clean (0001) surface of ruthenium, surface Ru atom (bonded to 9 Ru, and to 2 C and Co of the adsorbate; 0.1 Å above the adsorbate-free surface's top heavy atom; one of 2 alike) beside intact adsorbed dicobalt hexacarbonyl tert-butylacetylene, surface coverage 0.63 nm⁻² by r²SCAN+rVV10 (remark: partly dissociated, with a bond stretched by over 18%) → shortest bond length Ru-Ru 2.64 Å, longest bond length Ru-Ru 2.77 Å, shortest bond length Ru-C (to the adsorbate) 2.07 Å, longest bond length Ru-C (to the adsorbate) 2.17 Å, bond length Ru-Co (to the adsorbate) 2.58 Å